r2SCAN+rVV10 gives a surface Ti atom (bonded to 5 N, and to O of the adsorbate; 0.2 Å above the adsorbate-free surface's top heavy atom) beside the adsorbed product of the step H2O → OH* + H* (H2O dissociates at a bond to H) on pristine TiN (100) facet (adsorbed at a surface density of 0.86 × 10¹⁴ per cm²) (remark: the product may have lower forms) a minimum Ti–N bond length of 2.13 Å, a largest bonded Ti–N distance of 2.35 Å and a substrate–adsorbate bond distance d(Ti–O) of 1.83 Å.